1. C$_{2}$H$_{6}$Cl$_{2}$STe (#4): rVV10 (remark: without LO-TO splitting) highest-frequency Γ mode without LO–TO splitting 3080 cm^-1
2. C$_{4}$H$_{6}$N$_{4}$O$_{4}$ (#148), external pressure of 4 GPa: rVV10 (remark: without LO-TO splitting) highest-frequency Γ mode without LO–TO splitting 3410 cm^-1